Calculated properties

RPBE on r2SCAN geometries run on hexagonal ZrB₂ (zirconium diboride) (space group P6/mmm, hexagonal), vacancy-assisted hafnium migration, on Zr's site, paired with a vacancy of Zr (remark: not checked against measurements; may not be converged with the cell's size) finished: solute–vacancy binding energy (positive = attractive) = 0.03 eV
hybrid DFT (HSE06) run on tetragonal perovskite lead titanate, substitutional manganese impurity at the titanium site, with the pure elements as reservoirs (remark: a hybrid suits this metal reservoir poorly; not checked against measurements) finished: ΔH_f (E_F = E_VBM + E_g/2) = 4.21 eV, stable charge state q at midgap E_F = -2 e, formation energy (charge 0, Fermi level at VBM) = 4.88 eV, formation energy (charge -1, Fermi level at VBM) = 5.84 eV, formation energy (charge -2, Fermi level at VBM) = 7.33 eV, formation energy (charge -3, Fermi level at VBM) = 10.24 eV
RPBE ΔSCF on r2SCAN+rVV10 geometries run on bare Cu(111) slab, Si atom (bonded to 2 H and 2 N, and to 2 Cu of the surface) of intact adsorbed SiH2(NEt2)2, coverage 0.67 per nm² (remark: its lab check passed, but had no case like this) finished: Si 2p3/2 core-level binding energy (CLBE, Fermi-level reference, aligned to one measured peak) = 100.74 eV
DD-r2SCAN run on ordered Hf₀.₅Zr₀.₅O₂ (space group Pc, monoclinic), substitutional nitrogen impurity at the oxygen site, on the O site with 1 Hf + 2 Zr neighbours at a mean 2.11 Å, net spin 0 μB at charge +3 and 1 μB at charge +2, in a metastable form at charge +2 (remark: it has rearranged away from the named sites) finished: generalised configuration coordinate offset ΔQ between the +3 and +2 charge states = 5.27 amu^½ Å, peak atomic displacement for the +3/+2 charge-state pair = 0.66 Å
hybrid DFT (HSE06) run on hexagonal boron nitride, substitutional aluminum impurity at the boron site complexed with a substitutional beryllium impurity at the boron site, at the measured lattice, charge +1, spin 1, about C1 symmetry, nucleus: N with 2 B at 1.42 Å and 1 Be at 1.55 Å, 2.54 Å from the atom with the most spin finished: principal component of A(¹⁴N) with the smallest absolute value = 1.73 MHz, principal component of A(¹⁴N) with the second-largest magnitude = 2.68 MHz, largest-magnitude principal value of the ¹⁴N hyperfine tensor = 12.0 MHz, core spin-polarisation contribution to the ¹⁴N Fermi contact term = -3.59 MHz
rev-vdW-DF2 run on 4H-SiC(0001), with one OH on each top Si atom, ordered monolayer of the aminosilane C8H21NSi (O-H* + R-SiMe2(NMe2) → O-SiMe2R* + HNMe2, R = butyl), 3.05 molecules per nm², 1 per cell (remark: this kind of calculation missed its lab check; on the hexagonally stacked one of this polytype's two terraces; such tilts were far too large; the reference surface relaxed to a lower form) finished: θ_tilt of the chains (vs surface normal) = 20 deg
DFT-PBEsol run on H-saturated Si(100)-2×1 (two H per dimer, one on each Si), band of the N-C stretch of CH2 bonded to C and N (mixed with the C-C stretch of CH3 bonded to C; the lower in wavenumber of 2 such; one mode per cell) at the reacting site after the step Si-H* + Hf(NEtMe)4 → Si-Hf(NEtMe)3* + HNEtMe, 1.2 nm² cell (remark: not checked against measurements; the product may have lower forms) finished: infrared intensity per cell for polarization perpendicular to the surface = 0.1 km/mol
r2SCAN with semicore states run on a-In-Zn-O (cation ratio In:Zn = 1:2), O atom (bonded to 3 In and 1 Zn at 2.04 to 2.40 Å), defect-free, quenched sample 4 (remark: such values missed their lab check; a learned potential made the glass) finished: electric quadrupole coupling constant C_Q of the O-17 nucleus = 4.54 MHz
DFT (r2SCAN) run on cubic Sc2O3 (space group Ia-3), S migration by the interstitial mechanism, path: the lowest for long-range travel, charge +2 (remark: not checked against measurements) finished: activation energy for migration = 1.24 eV
HSE06 on r2SCAN geometries run on a-In-Zn-O (cation ratio In:Zn = 1:5), O atom (bonded to 1 In and 3 Zn; 3.64 Å from the defect) at an O vacancy (charge +2; the missing O was bonded to 4 Zn; nearest metals Zn at 2.1 Å, Zn at 2.4 Å, Zn at 2.5 Å, Zn at 3.1 Å and Zn at 3.2 Å) (remark: such values missed their lab check; a learned potential made the glass; includes a lasting rearrangement of the glass) finished: electric quadrupole coupling constant C_Q of the O-17 nucleus = -2.64 MHz
ωB97M-V with measured sublimation enthalpies and rev-vdW-DF2's formation energy of the solid run on reaction Ni(EtCp)2(g) + 1/2 [Al(N(CH3)2)3]2(g) → NiAl(s) + 2 cyclo[C(CHCH3)CHCHCHCH](g) + 3/2 HN(CH3)2(g) + 3/2 CH3NCH2(g) + H2(g) (remark: this method missed its lab check) finished: ΔH(298 K) of reaction = 3.95 eV
DFT (r2SCAN) run on GaN (P63mc) at a doping level of 2.7×10²¹ cm⁻³ (6.25% substitution of Ga by Hg), periodic array of neutral dopants, at the undoped r2SCAN lattice, no spin-orbit coupling (remark: not checked against measurements; the valence band edge is ill-defined) finished: calculated first moment of the lowest minority-spin in-gap impurity band above the VBM = 0.07 eV, calculated E_min(IB, minority spin) − E_VBM for the lowest in-gap impurity band = -0.17 eV, calculated minority-spin lowest impurity band in the gap, top above the valence band maximum = 0.85 eV, occupancy of the lowest minority-spin impurity band in the band gap = 85 %, localization on Hg of the lowest minority-spin impurity band in the gap = 18 %, weight of the lowest minority-spin in-gap impurity band on the atoms neighboring Hg = 47 %